Simulation summary

Calculations on CoNi$_{14}$In$_7$ (space group C2/m, no. 12) with PBEsol yield an E$_f$ of -0.09 eV per atom. Calculations on K$_3$CrTe$_3$ (space group P6$_3$/mcm, no. 193) with the learned potential PET-OMATPES, at its own relaxed structure and not DFT's yield a volume V after geometry optimisation with a machine-learned force field of 39.10 Å³/atom, a MLIP formation energy (MLIP-relaxed structures) of -0.961 eV per atom and a machine-learned force field energy above the hull of competing phases at MLFF-optimised geometries of 121 meV/atom. With r²SCAN+rVV10, we obtain for tricadmium diphosphide (Cd$_3$P$_2$) (space group P4$_2$/nmc, no. 137) a density of 5.67 g/cm3, a cohesive energy per atom of 2.31 eV per atom and an electronic density of states at the Fermi level N(E$_F$) of 0.00 per eV per atom. Measurements on Cd3P2 (tetragonal Zn3P2 type, P42/nmc) find a density of 5.6 g/cm³ (X-ray). With r²SCAN+rVV10, we obtain for CoVO(PO$_4$) (space group C2/c, no. 15) a degree of spin polarisation of a current flowing in the best direction of 0.0 %, a largest altermagnetic splitting between spin-up and spin-down bands of 0.00 eV, an average AM spin splitting of 0.000 eV and an E(lowest non-altermagnetic order) − E(lowest altermagnetic order) of -13.1 meV per magnetic atom. With r²SCAN, of the electrons alone, at long wavelengths, we obtain for RaSrHf$_2$O$_6$ (space group Cmmm, no. 65) an index of refraction of 2.061 and a birefringence of 0.011. Calculations on Na$_2$CuNiCl$_6$ (space group P2$_1$/c, no. 14) with r²SCAN+rVV10 yield an E$_f$ of -1.40 eV per atom. Calculations on Th$_3$Ni$_2$PtAl$_3$ (space group P$\bar{6}$2m, no. 189) with r2SCAN yield an E$_f$ of -0.78 eV per atom. With r2SCAN, we obtain for LuVO3 (space group Pnma) a calculated lowest direct bandgap of 0.37 eV. With r2SCAN, we obtain for LiBiTe$_2$ (space group R$\bar{3}$m, no. 166) a high-frequency dielectric constant ε$_∞$ (r2SCAN) of 14.85. With r²SCAN+rVV10, we obtain for PaUO$_5$ (space group Ima2, no. 46) a cell volume per atom of 12.1 Å³/atom. Calculations on BaCoO2 (space group C2/c) with r2SCAN yield a magnetization M of 0.00 μB per atom. Calculations on CrV3O8 (space group Cm) with r²SCAN+U yield a calculated lowest direct bandgap of 0.70 eV. With r2SCAN, we obtain for SrAs$_2$O$_6$ (space group P$\bar{3}$1m, no. 162) a density of 4.93 g/cm3, an energy relative to the most stable decomposition products of -93 meV/atom and a cohesive energy per atom of 4.66 eV per atom. With r2SCAN, we obtain for TlNiCoSe$_2$ (space group P4/nmm, no. 129) an E$_f$ of -0.29 eV per atom. With r2SCAN, we obtain for LiLa$_2$H$_4$ (space group I4/mmm, no. 139) a cell volume per atom of 13.4 Å³/atom. Calculations on Sr2CdWO6 (space group R-3) with HSE06 yield a calculated band-gap energy of 4.76 eV.